Computed values

* chalcopyrite GaInAs2: HSE06 with spin-orbit coupling calculated band gap 0.75 eV [measured: Ga0.5In0.5As (alloy): band gap 0.8 eV (polycrystal, 100 K, direct, n = 5e16 to 2.5e18 cm-3, photoconductivity)]
* triclinic Ga7InO12 [P-1, No. 2]: HSE06 energy of formation -1.91 eV per atom
* Fe3Co7 [Cmmm], (010) surface, slab: large: r²SCAN adsorption energy of O by r2SCAN -0.44 eV
* monoclinic ZnMnSb [P21/m, No. 11]: r²SCAN volume 18.9 Å³ per atom
* triclinic GaMnO3 [P-1, No. 2]: HSE06 calculated band gap 3.57 eV
* Fe7Co11 [Cmmm], compare: mixture: LDA against the same mixture relaxed again energy in LDA above the mixture of its competing phases 32 meV per atom
* Mg2CdS3 [I4/mmm]: r²SCAN density 3.83 g/cm³, energy above competing phases 51 meV/atom, cohesive energy 3.55 eV/atom
* monoclinic V5Ag8K2Rb5O20 [C2, No. 5]: r2SCAN+rVV10 density 5.03 g/cm³, energy above competing phases 31 meV/atom, cohesive energy 4.61 eV/atom
* Cu2PtGa [P4/mmm], (111) surface: r2SCAN+rVV10 work function 4.98 eV
* tetragonal NbO5As [P4/n, No. 85]: r2SCAN+rVV10 electron self-trapping energy 0.20 eV, depth of the self-trapped electron's level 1.20 eV
* rhombohedral YLa3Se6 [R-3, No. 148], Ca dopant on a La site (Ca_{La}): r2SCAN, against HSE06's band edges defect's donor level, below the conduction-band bottom 2.79 eV, dopant acceptor level above the valence-band top 0.44 eV, defect's deepest level, from the nearer band edge 0.44 eV
* LaRh [Cmcm]: r²SCAN density 8.51 g/cm³, energy above competing phases 44 meV/atom, cohesive energy 5.45 eV/atom, states at Fermi level 0.34 per eV per atom
* Lu2MgZrN4 [I4/mmm]: r²SCAN volume 12.4 Å³ per atom
* triclinic Hf6AlGe16AsO48 [P1, No. 1], non-spin-polarized: r²SCAN density 5.33 g/cm³, cohesive energy 5.61 eV/atom
* orthorhombic RuCoTc2 [Cmcm, No. 63], neutral vacant Co site (Va_{Co}): r²SCAN change of the net moment by a vacancy 0.00 μB
* LaTh2C6 [C2/c]: r²SCAN calculated band gap 0.00 eV
* Rb2Ba3Cr3Re2O20 [I-4]: r²SCAN density 4.63 g/cm³, energy above competing phases 50 meV/atom, cohesive energy 5.32 eV/atom
* monoclinic SnPO4F [C2/c, No. 15]: HSE06 calculated band gap 5.05 eV
* monoclinic ZnCu2LaCaSrSi3 [C2/m, No. 12]: r²SCAN density 4.63 g/cm³, energy above competing phases 21 meV/atom, cohesive energy 3.99 eV/atom, states at Fermi level 0.23 per eV per atom
* triclinic Ru8Sr3O16 [P-1, No. 2], (001) surface plane: r²SCAN work function 1.84 eV
* Fe2Al3 [C2/m], (21-1) surface: r²SCAN surface energy 1.57 J/m²
* hexagonal Ga2Y [P6/mmm, No. 191], Tl at infinite dilution: r²SCAN heat of solution of Tl on Ga's site 0.52 eV, heat of solution of Tl on Ga's site at saturation 0.72 eV, change of volume by one atom of Tl on Ga's site 11.0 Å³, binding energy of Tl on Ga's site with a vacancy 0.65 eV
* InTaO4 [I41md]: r2SCANh calculated band gap 4.21 eV
* orthorhombic La4As2Se3 [Immm, No. 71]: r²SCAN volume 32.6 Å³ per atom
* tetragonal Hg2Au5Mg4 [I4/mmm, No. 139]: r²SCAN energy of formation -0.43 eV per atom
* monoclinic Mn15CuSe15At [Cm, No. 8]: HSE06 largest atomic moment 4.39 μB, magnetisation 0.00 T, lead of parallel spins over the best other order -86 meV per magnetic atom
* orthorhombic WCdY2O7 [Cmcm, No. 63], ion: O, by: vacancy, directions: 1: a learned potential (on structures that it relaxed and DFT didn't) migration barrier for O by vacancies along the easiest path, by a learned potential 1.81 eV
* tetragonal Ca2LaMg2Ge2O12As [I41/acd, No. 142]: PBE0 calculated band gap 5.74 eV
* Ta2Co3Si [P63/mmc], (20-23) surface: r²SCAN surface energy 2.91 J/m²
* monoclinic Al17Ir19Si25 [Cm, No. 8], neutral vacant Ir site (Va_{Ir}): r²SCAN change of the net moment by a vacancy 0.00 μB
* tetragonal HfNTe [P4/nmm, No. 129]: revTPSS net moment 0.00 μB per atom
* triclinic Pd8CuSr7F48 [P-1, No. 2]: HSE06 density 3.91 g/cm³, energy above competing phases 0 meV/atom